Calculated properties

Formula  Space group  System  Method  Remark  Surface energy σ [J/m²]
ScPbIO$_{6}$(11$\bar{2}$0) surface  P312  film 5.4 angstroms in thickness  DFT (LDA)  doubtful: it includes the strain energy of another functional's geometry  1.2